MoSTe/HfSeS heterobilayer; r2SCAN+rVV10 with HSE06 band edges (remark: unreliable, as it has next to no gap); conduction band lineup (MoSTe measured from HfSeS): 1.318 eV
SnSe/MoS2 heterobilayer; r2SCAN+rVV10 with HSE06 band edges; conduction band lineup (SnSe measured from MoS2): 0.809 eV
WSe2 on MoSeS; r2SCAN+rVV10 with HSE06 band edges; conduction band lineup (WSe2 measured from MoSeS): 0.799 eV
PtSeS/BiOBr heterobilayer; r2SCAN+rVV10 with HSE06 band edges; conduction band lineup (PtSeS measured from BiOBr): 0.220 eV